First-principles data

At the r²SCAN on PBEsol geometries level, random substitution of silicon by boron in tetragonal WSi₂ (tungsten disilicide) (I4/mmm) (5% of Si sites, equivalent to 3.2 per 100 total lattice sites) shows a rough share of the projected density of states at the Fermi level (on W) of 93 %, a rough share of the projected density of states at the Fermi level (on Si) of 7 % and a rough share of the projected density of states at the Fermi level (on B) of 1 %.
At the r²SCAN on PBEsol geometries level, randomly distributed Si vacancies in tetragonal W₅Si₃ (pentatungsten trisilicide) (I4/mcm) (17% of Si sites, equivalent to 6.2 per 100 total lattice sites) shows a rough share of the projected density of states at the Fermi level (on Si) of 2 % and a rough share of the projected density of states at the Fermi level (on W) of 98 %.
At the r²SCAN on PBEsol geometries level, random substitution of nitrogen by chlorine in cubic ZrN (zirconium nitride) (Fm3̄m) (24% of N sites, equivalent to 12.0 per 100 total lattice sites) shows a rough share of the projected density of states at the Fermi level (on Zr) of 87 %, a rough share of the projected density of states at the Fermi level (on N) of 11 % and a rough share of the projected density of states at the Fermi level (on Cl) of 2 %.
At the r²SCAN on PBEsol geometries level, randomly placed N atoms on C sites in TaC (Fm-3m) (12.0 per 100 lattice sites, or 24% of the C sites) shows a rough share of the projected density of states at the Fermi level (on Ta) of 85 %, a rough share of the projected density of states at the Fermi level (on C) of 11 % and a rough share of the projected density of states at the Fermi level (on N) of 4 %.
At the r²SCAN on PBEsol geometries level, random substitution of nitrogen by oxygen in tetragonal Mo₂N (dimolybdenum nitride) (I4₁/amd) (9% of N sites, equivalent to 3.1 per 100 total lattice sites) (remark: the perfect host distorts too; even the perfect host changes shape in PBEsol, so it may not keep this structure) shows a rough share of the projected density of states at the Fermi level (on Mo) of 95 %, a rough share of the projected density of states at the Fermi level (on N) of 4 % and a rough share of the projected density of states at the Fermi level (on O) of 1 %.
According to r²SCAN on PBEsol geometries, random substitution of silicon by molybdenum in tetragonal MoSi₂ (molybdenum disilicide) (I4/mmm) (5% of Si sites, equivalent to 3.2 per 100 total lattice sites) (remark: run without spin, though such a defect may be magnetic) has a rough share of the projected density of states at the Fermi level (on Mo) of 86 % and a rough share of the projected density of states at the Fermi level (on Si) of 14 %.
At the r²SCAN on PBEsol geometries level, randomly placed interstitial C atoms in Al3Sc (Pm-3m) (5.8 per 100 lattice sites) shows a rough share of the projected density of states at the Fermi level (on Sc) of 63 %, a rough share of the projected density of states at the Fermi level (on Al) of 33 % and a rough share of the projected density of states at the Fermi level (on C) of 5 %.
At the r²SCAN on PBEsol geometries level, randomly located carbon interstitial defects (C_i) in tetragonal CuAl₂ (copper dialuminide) (I4/mcm) (c = 6.2/100 per lattice site) shows a rough share of the projected density of states at the Fermi level (on Cu) of 53 %, a rough share of the projected density of states at the Fermi level (on Al) of 40 % and a rough share of the projected density of states at the Fermi level (on C) of 7 %.
At the r²SCAN on PBEsol geometries level, randomly distributed Ta vacancies in hexagonal TaN (tantalum nitride) (P6̄m2) (24% of Ta sites, equivalent to 11.8 per 100 total lattice sites) (remark: a cell changed shape, which a film might not allow) shows a rough share of the projected density of states at the Fermi level (on Ta) of 85 % and a rough share of the projected density of states at the Fermi level (on N) of 15 %.
According to r²SCAN on PBEsol geometries, randomly distributed Al vacancies in cubic Mo₃Al (Pm3̄n) (48% of Al sites, equivalent to 12.0 per 100 total lattice sites) has a rough share of the projected density of states at the Fermi level (on Al) of 0.0 % and a rough share of the projected density of states at the Fermi level (on Mo) of 100 %.
According to r²SCAN on PBEsol geometries, amorphous-phase Cu₈₀Al₂₀ (amorphized by a melt-quench cycle) (remark: one sample is partly crystalline; a learned potential made the glass) has a rough share of the projected density of states at the Fermi level (on Cu) of 92 % and a rough share of the projected density of states at the Fermi level (on Al) of 8 %.
According to r²SCAN on PBEsol geometries, amorphous W60N15O25 (melt-quenched) (remark: its elements have begun to separate, so it may depend on the cell's size; a learned potential made the glass) has a rough share of the projected density of states at the Fermi level (on W) of 92 %, a rough share of the projected density of states at the Fermi level (on N) of 3 % and a rough share of the projected density of states at the Fermi level (on O) of 5 %.